compound; system; theory; remark; result
a shorted capacitor of tetragonal (P4mm) PbTiO3 (001) on SrO-ended SrRuO3(001) and under SrO-ended SrVO3(001); 17 cation planes thick, ending in TiO2, cubic perovskite SrRuO3 and cubic perovskite SrVO3 strained to fit the film, abrupt single-domain model, polarized away from the top interface, planes counted from the interface that the polarization points away from; r2SCAN+rVV10; not checked against measurements; "mean QTAIM charge of the cations in cation plane 7 2.31 e; mean QTAIM charge of the cations in cation plane 8 1.44 e; mean QTAIM charge of the cations in cation plane 9 2.31 e; mean QTAIM charge of the cations in cation plane 10 1.44 e; mean QTAIM charge of the cations in cation plane 11 2.31 e; mean QTAIM charge of the cations in cation plane 12 1.44 e"
RuAl(110)/FE-ZrO2(001) (Pca2_1)/RuAl(110) junction at zero bias (short circuit); 8 cation planes thick, CsCl-type RuAl strained to fit the film, abrupt single-domain model, polarization counted from cubic fluorite, polarized from bottom to top, with one O moved from the film's outermost layer into the electrode at the top interface, one per 80 Å², neutral cell, planes counted from the interface that the polarization points away from; r2SCAN+rVV10; not checked against measurements; "mean QTAIM charge of the cations in cation plane 7 2.67 e; mean QTAIM charge of the cations in cation plane 8 2.27 e"